Calculated properties

compound	symmetry	theory	remark	heat of formation [eV/atom]
BaSr₃Ir₄	Pm, No. 6	DFT-PBEsol	-	-0.16
Zr₂InAl	P4/mmm, No. 123	DFT-r2SCAN	-	-0.48
La3AuAg3	Imm2	DFT-r2SCAN	-	-0.42
NiTaO₄	I4₁md, No. 109	DFT-r2SCAN	-	-2.19
LaY₂Fe₂Ni₇	C2, No. 5	DFT-r2SCAN	-	-0.25
Pd₃Cu₅	Cmmm, No. 65	DFT-PBEsol	-	-0.10
BaAu₂InSn	P4/nmm, No. 129	DFT-HSE06	doubtful: it includes the strain energy of another functional's geometry	-0.58
YPdGe₂	Cmcm, No. 63	DFT-PBEsol	-	-0.79
Ag₂ZnSiS₂Te₂	Fmm2, No. 42	N12	-	-0.21
Pt₂PdNi₆	P4₂/mnm, No. 136	DFT-PBEsol	-	-0.04
CaMgAuIn	C2/m, No. 12	DFT-r2SCAN	-	-0.60
Cd₂Al₃InO₈	R3̄m, No. 166	SCAN+rVV10	-	-2.52